r²SCAN+rVV10 run on Bi3InTe6 (#36) finished: ρ_calc = 7.12 g/cc
DFT-r2SCAN run on Zr4AuC2Bi (#187) finished: ρ_calc = 9.23 g/cc
r²SCAN+U run on Sr2BiCoO6 (#87) finished: ρ_calc = 6.80 g/cc
r²SCAN+rVV10 run on Cs3NaPt2(CN)8·3H2O (#15) finished: ρ_calc = 3.68 g/cc
DFT-r2SCAN run on Sc2PdZn3 (#69) finished: ρ_calc = 6.40 g/cc
DFT-r2SCAN run on FeNiPt4Ga2 (P4/mmm) finished: ρ_calc = 15.2 g/cc
DFT-r2SCAN run on Ba2Ir3CuSb4 (#115) finished: ρ_calc = 9.98 g/cc
DFT-r2SCAN run on ordered TiFe2Ga0.5Al0.5 (#123) finished: ρ_calc = 6.98 g/cc